A neutral O vacancy (next to 1 Fe, 4 Mg and 1 V) in Mg6VFeO8 [P4/mmm] (32-atom cell, from the pure elements) was studied in PBEsol, where its ΔEf equals 5.59 eV.